DFT results

* bare TiN(100), band of the antisymmetric C-H stretch of CH3 bonded to Si (4 modes per cell) at the reacting site after the step SiMe3Cl → SiMe3* + Cl*, 1.2 nm² cell: r²SCAN+rVV10 (remark: not checked against measurements; the product may have lower forms) infrared intensity (per cell, field normal to the surface) 6.5 km/mol
* pristine Ru(0001), band of the in-plane vibration of H bonded to three Ru (mixed with the up-and-down vibration of H bonded to three Ru; the higher in wavenumber of 2 such; 3 modes per cell) at the reacting site before the step SiH2* → SiH* + H* (earlier: SiH4 dissociates at its bond to H, then the fragment gives H to the face), cell area 1.0 nm²: rev-vdW-DF2 (remark: not checked against measurements; one H had left the Si atom beforehand, which the equation doesn't show) infrared intensity (per cell, field normal to the surface) 1.4 km/mol